Calculated properties

Q: What does HISS give for near-interfacial V_O in an amorphous HfO2/Al2O3 bilayer, both layers amorphous (z = 5.5 Å into a-HfO2 (z = 0 at interface 1), bonding neighbors: 3 Hf) (remark: one site in one model; a metastable level in HSE06; not converged with the cell's size; a lower structure may be missing; the same calculation in HSE06 missed its lab check)?
A: The defect level (+2/+1) above EV of a-HfO2 is 5.26 eV.

Task: estimate the HSE06 result for near-interfacial H_i defect in an a-La2O3/a-HfO2 stack (within amorphous La2O3, 0.1 Å off interface 1, attached to 1 O in charge state q = +1, to 1 Hf and 2 La in charge state q = -1) (remark: one site in one model; a metastable level; the H stays a proton, with its electrons on the stack's own atoms; this method missed its lab check).
Answer: defect level (0/-1) above EV of a-HfO2 2.70 eV and trap level (0/-1) below EC of a-HfO2 2.86 eV

Task: estimate the HISS result for oxygen-vacancy–chlorine complex near the interface of an amorphous HfO2 film on amorphous SiO2 (z = 0.3 Å into amorphous HfO2, with z = 0 at interface 1) (remark: one site in one model; the same calculation in HSE06 missed its lab check).
Answer: defect level (+1/-1) above EV of a-HfO2 4.49 eV